ZnGa2P4 in P21, temperature: 300, carriers: holes, doping: 19 by AMSET in r2SCAN with spin-orbit coupling => Seebeck coefficient with 10¹⁹ holes per cm³ at 300 K by AMSET 326 μV/K
PbGeTe2 in R3m, rhombohedral, temperature: 300, carriers: holes, doping: 19 by AMSET in r2SCAN with spin-orbit coupling => Seebeck coefficient with 10¹⁹ holes per cm³ at 300 K by AMSET 295 μV/K
samarium oxysulfide (Sm2O2S) in P-3m1, trigonal, temperature: 300, carriers: holes, doping: 19 by AMSET in r2SCAN => Seebeck coefficient with 10¹⁹ holes per cm³ at 300 K by AMSET 378 μV/K
lithium magnesium sulfide (Li2MgS2) in P-3m1, trigonal, temperature: 300, bands: hse06, carriers: holes, doping: 19 by AMSET (r2SCAN's bands fitted to HSE06's, with spin-orbit coupling) => Seebeck coefficient with 10¹⁹ holes per cm³ at 300 K by AMSET 272 μV/K, peak power factor with holes at 300 K by AMSET 5.6 μW/(cm K²), peak figure of merit with holes at 300 K for an assumed lattice 0.14
lithium silver chloride (Li4AgCl5) in I4/mmm, tetragonal, temperature: 300, carriers: holes, doping: 19 by AMSET in r2SCAN with spin-orbit coupling => Seebeck coefficient with 10¹⁹ holes per cm³ at 300 K by AMSET 291 μV/K
indium titanium tantalum oxide (InTiTaO6) in P4_2nm, tetragonal, temperature: 300, bands: hse06, carriers: holes, doping: 19 by AMSET (r2SCAN's bands fitted to HSE06's, with spin-orbit coupling) => Seebeck coefficient with 10¹⁹ holes per cm³ at 300 K by AMSET 314 μV/K, peak power factor with holes at 300 K by AMSET 8.7 μW/(cm K²), peak figure of merit with holes at 300 K for an assumed lattice 0.24
cesium thallium bismuth bromide (Cs2TlBiBr6) in P2_1/c, monoclinic, temperature: 300, bands: hse06, carriers: holes, doping: 19 by AMSET (r2SCAN's bands fitted to HSE06's, with spin-orbit coupling) => Seebeck coefficient with 10¹⁹ holes per cm³ at 300 K by AMSET 135 μV/K
caesium bismuth bromide (Cs3Bi2Br9) in P-3m1, trigonal, temperature: 300, bands: hse06, carriers: holes, doping: 19 by AMSET (r2SCAN's bands fitted to HSE06's, with spin-orbit coupling) => Seebeck coefficient with 10¹⁹ holes per cm³ at 300 K by AMSET 413 μV/K